Q: What does transition-state theory on optB88-vdW//r2SCAN+rVV10 (no better than guessing on published processes) give for the initial uptake of TaCl5 with no inhibitor on bare W(110) as against amorphous SiO2 with 4.1 × 10¹⁴ OH/cm² (at 10 Pa precursor) (remark: r2SCAN+rVV10 missed its lab check on sticking probabilities; first steps on ideal surfaces, not a film's selectivity; one patch of a glass that a learned potential made; the slab has a lower form; this approach missed its lab check on selectivity; uptake on W(110) may be too high)?
A: The orders of magnitude by which uptake on W(110) is faster than on SiO2 at 250 °C is 0.0, the orders of magnitude by which uptake on W(110) is faster than on SiO2 at 400 °C is 0.1 and the orders of magnitude by which uptake on W(110) is faster than on SiO2 at 550 °C is 0.2.